First-principles data

When F on S's site in monoclinic Cu2SiS3 (Cc) (site 4a at 0.38 0.24 0.62) is calculated with HSE06, the transition level above valence band (+1/-1) is 1.28 eV and the transition level below conduction band (+1/-1) is 1.17 eV. We ran r²SCAN on V_N^× in ZnWN2 (P63mc) (2b position, (x, y, z) = (1/3, 2/3, 0.61), N-rich chemical potential) and found that its unrelaxed formation energy is 3.31 eV and its change of net moment is 0.0 μB. We ran r²SCAN on the calcium–copper anti-site defect pair in infinite-layer CaCuO2 (charge: 0) and found that its energy to exchange two nearby atoms is 2.97 eV. We ran HSE06 on a (10-10)-oriented surface of Ba3Sc2WO9 (P-3m1) (half a layer of O termination above BaSc, from the bulk band edges) and found that its electron affinity is 3.15 eV. We ran r²SCAN with HSE06 band edges on O_i in SrTiO3 (R-3c) (at the allowed chemical potentials that minimize its formation energy) (remark: further charges may be stable; By its imaginary polar vibration the perfect crystal would distort at 0 K, and these numbers are for the undistorted form) and found that its formation energy with Fermi level in mid gap is 2.81 eV. When K_Ge in zinc-blende Ge0.5Si0.5 (at the allowed chemical potentials that minimize its formation energy) is calculated with r²SCAN with HSE06 band edges, the formation energy with Fermi level in mid gap is 5.14 eV. We ran r²SCAN on the (100) surface of Sc5TaC4 (C2/m) (ending in Sc2C over ScTaC2) and found that its surface energy is 1.08 J/m². We ran r²SCAN with HSE06 band edges on Er_Ca in CaAs2O6 (P-31m) and found that its unpaired electrons outside 4f shells (charge +1) is 0.00, its unpaired electrons outside 4f shells (charge 0) is 1 and its unpaired electrons outside 4f shells (charge -1) is 0.00. We ran r²SCAN+U on a (11-20)-oriented surface of rhombohedral La2CoMnO6 (O termination above O and O) and found that its surface energy is 1.28 J/m². When a randomly substituted solid solution of Hf2.5Sc2.5Ga3 (P63/mcm) is calculated with r²SCAN (remark: The cell didn't keep the structure that is given, since the atoms of one kind of site moved 0.18 Å together, so its values are those of a distorted form), the volume is 20.1 Å³ per atom. When interstitial H in IrSbTe (P213) is calculated with DD-RSH-CAM, the transition level above valence band (+1/0) is 1.01 eV and the transition level below conduction band (+1/0) is 0.03 eV. We ran HSE06 on the (10-11) surface of Y2ScN3 (P-3m1) (ending in half a plane of Sc over N, from the bulk band edges) and found that its electron affinity is 2.13 eV. When NbSe2I2 (C2/m) is calculated with r²SCAN+rVV10, the energy above hull is 0.0 meV/atom, the cohesive energy is 3.69 eV/atom, the density is 5.54 g/cm³ and the formation energy with spin-orbit coupling is -0.668 eV/atom. When H_i in pseudowollastonite-type BaGeO3 (at the allowed chemical potentials that minimize its formation energy) is calculated with r²SCAN with HSE06 band edges, the formation energy with Fermi level at valence band top (charge +1) is -2.34 eV and the formation energy with Fermi level at valence band top (charge -1) is 5.61 eV. When Cs3AsS4 (Pnma) is calculated with r²SCAN+rVV10, the energy above hull is 0.0 meV/atom, the cohesive energy is 3.32 eV/atom and the density is 3.68 g/cm³. When a (10-10)-oriented surface of hexagonal YPdAl (Y termination above Pd) is calculated with r²SCAN, the outer atoms move out from slab middle (Y) is -0.18 Å.